Simulation summary

At the PBEsol0 level, orthorhombic Ag3PSe4 (#31) ((100) plane strained biaxially by +1.6%) shows a calculated minimum direct energy gap of 2.056 eV.
According to hybrid DFT (HSE06), monoclinic ordered Cd0.4Hg0.6Se0.4Te0.2S0.4 (#6) (3 GPa) has a calculated minimum direct energy gap of 0.529 eV.
At the M08-SO level, orthorhombic Ca2CdO3 (#71) (at the lattice parameters of Ca2MgO3) shows a calculated minimum direct energy gap of 7.259 eV.
According to hybrid DFT (HSE06), cubic K3TeO4F (#215) has a calculated minimum direct energy gap of 5.133 eV.